Computed values

A neutral K interstitial in RbKAuP (Amm2) (32-atom cell, from the pure elements) was studied in r²SCAN (remark: doubtful), where its ΔEf equals 2.09 eV.
Cd_{Pb}⁰ in PbCdSn₂Te₄ (P2/m, monoclinic) (pure-element reservoirs, 32-atom supercell) was studied in r²SCAN, where its ΔEf equals 0.20 eV.
V_{Nb}⁰ in NbCo₇ (Fm3̄m, cubic) (32-atom cell, Nb-rich growth conditions) was studied in PBEsol, where its ΔEf equals 2.12 eV.
Within PBEsol, Oᵢ⁰ in Pd₃Cu₅ (Cmmm, orthorhombic) (32-atom cell, Pd-rich growth conditions) is found to have a ΔEf of 0.28 eV.
Oᵢ⁰ in VTiTaO₆ (P4₂nm, tetragonal) (pure-element reservoirs, 36-atom supercell) was studied in HSE06 (remark: doubtful: it includes the strain energy of another functional's geometry), where its ΔEf equals 3.37 eV.
Within PBEsol, V_{Y}⁰ (site 1 of 5) in La₃Y₁₂Sc (P4/mmm, tetragonal) (pure-element reservoirs, 32-atom supercell) is found to have a ΔEf of 1.80 eV.
Within r2SCAN+rVV10+SOC, V_{S}⁰ in a sheet of Nb₂CSSe (pure-element reservoirs, 35-atom supercell) is found to have a ΔEf of 2.40 eV.
Within MS-B86bl, V_{Zn}⁰ (site 2 of 2) in ZnMoO₄ (C2/m, monoclinic) (pure-element reservoirs, 24-atom supercell) (remark: doubtful: it includes the strain energy of another functional's geometry) is found to have a ΔEf of 4.66 eV.
Within r²SCAN, V_{As}⁰ in SrAuAs (P6₃/mmc, hexagonal) (pure-element reservoirs, 24-atom supercell) (remark: doubtful) is found to have a ΔEf of 2.72 eV.
V_{Ru}⁰ in Sr₂RuCoO₆ (C2/m, monoclinic) (pure-element reservoirs, 40-atom supercell) was studied in r2SCAN+rVV10 (remark: doubtful: it includes the strain energy of another functional's geometry), where its ΔEf equals 4.97 eV.
Cᵢ⁰ in PtCu₃Zn₄ (Pmma, orthorhombic) (pure-element reservoirs, 32-atom supercell) was studied in SG4 (remark: doubtful: it includes the strain energy of another functional's geometry), where its ΔEf equals 2.94 eV.
V_{Y}⁰ in Y₂RhPd (P4/mmm, tetragonal) (pure-element reservoirs, 32-atom supercell) was studied in PET-OMAD-S (machine-learned potential), where its ΔEf equals 2.65 eV.
Within r²SCAN, v_{O}⁰ (site 2 of 2) in ScVO₃ (Pnma, orthorhombic) (pure-element reservoirs, 40-atom supercell) is found to have a ΔEf of 5.94 eV.
Neutral vanadium on the W site (site 3 of 3) in V₂W₃CN₄ (P3m1, trigonal) (pure-element reservoirs, 40-atom supercell) was studied in r²SCAN, where its ΔEf equals -2.82 eV.
Within LDA, Oᵢ⁰ in Sc₄CdZnO₈ (F4̄3m, cubic) (pure-element reservoirs, 28-atom supercell) (remark: doubtful: it includes the strain energy of another functional's geometry) is found to have a ΔEf of 0.68 eV.
Within HSE06, V_{Pt}⁰ (12-fold site) in Pt₅InGe (P4/mmm, tetragonal) (pure-element reservoirs, 28-atom supercell) (remark: doubtful: it includes the strain energy of another functional's geometry) is found to have a ΔEf of 0.96 eV.
A neutral H interstitial in Sn3Ge3Si (Cm) (42-atom cell, from the pure elements) was studied in vdW-DF3-opt1 (remark: doubtful: it includes the strain energy of another functional's geometry), where its ΔEf equals 0.75 eV.
Within r2SCAN+SOC, a neutral N interstitial in CaAg3Ga2 (P6/mmm) (36-atom cell, from the pure elements) (remark: doubtful: it includes the strain energy of another functional's geometry) is found to have a ΔEf of 0.25 eV.
Within r2SCAN+SOC, a neutral Li-on-Nb antisite (site 3 of 3) in LiNb4O6 (Pmmm) (33-atom cell, from the pure elements) (remark: doubtful: it includes the strain energy of another functional's geometry) is found to have a ΔEf of 1.25 eV.
A neutral Zr vacancy (site 1 of 2) in MgZr6Sn (P-6m2) (24-atom cell, from the pure elements) was studied in r²SCAN, where its ΔEf equals 2.20 eV.
V_{Au}⁰ in NbRuAu (Cmcm, orthorhombic) (pure-element reservoirs, 36-atom supercell) was studied in PBEsol, where its ΔEf equals 1.14 eV.
Within PET-OMAD-S (machine-learned potential), V_{B}⁰ in YZrB₄ (P6/mmm, hexagonal) (pure-element reservoirs, 24-atom supercell) is found to have a ΔEf of 3.22 eV.
Within rev-vdW-DF2, Asᵢ⁰ in La₂Pd₄GeAs₃ (P4̄m2, tetragonal) (pure-element reservoirs, 30-atom supercell) (remark: doubtful: it includes the strain energy of another functional's geometry) is found to have a ΔEf of 2.71 eV.
V_{In}⁰ in InGaNAs (Pmm2, orthorhombic) (pure-element reservoirs, 32-atom supercell) was studied in HSE06 (remark: doubtful: it includes the strain energy of another functional's geometry), where its ΔEf equals 0.71 eV.
V_{Ga}⁰ (site 1 of 3) in Y₂Ir₃PdGa₄ (P4̄m2, tetragonal) (pure-element reservoirs, 30-atom supercell) was studied in HSE06 (remark: doubtful: it includes the strain energy of another functional's geometry), where its ΔEf equals 1.51 eV.
V_{Cl}⁰ (3-fold site) in EuCl₂ (Pnma, orthorhombic) (24-atom cell, Eu-rich growth conditions) was studied in HSE06 (remark: doubtful: it includes the strain energy of another functional's geometry), where its ΔEf equals 0.46 eV.
V_{In}⁰ in Ti₃In (Fm3̄m, cubic) (32-atom cell, Ti-rich growth conditions) was studied in PET-OMat-S (machine-learned potential), where its ΔEf equals 2.06 eV.
Within PET-OMAD-S (machine-learned potential), Ta_{Nb}⁰ in Ta₆Nb₂CN₃ (P2/m, monoclinic) (pure-element reservoirs, 24-atom supercell) is found to have a ΔEf of -0.05 eV.
Within r2SCAN+SOC, Nᵢ⁰ in Zr₆CN (P3̄1c, trigonal) (pure-element reservoirs, 32-atom supercell) is found to have a ΔEf of -3.85 eV.
Hᵢ⁰ in CoC₄N₂H₈O₄ (C2/m, monoclinic) (pure-element reservoirs, 38-atom supercell) was studied in rVV10, where its ΔEf equals 0.74 eV.
V_{Co}⁰ (4-fold site) in Ti₄Co₇Ge₆ (Im3̄m, cubic) (pure-element reservoirs, 34-atom supercell) was studied in r²SCAN, where its ΔEf equals 1.40 eV.
Within BEEF-vdW, V_{Se}⁰ (site 1 of 6) in In₇GaTe₂Se₆ (Pm, monoclinic) (pure-element reservoirs, 32-atom supercell) (remark: doubtful: it includes the strain energy of another functional's geometry) is found to have a ΔEf of 2.09 eV.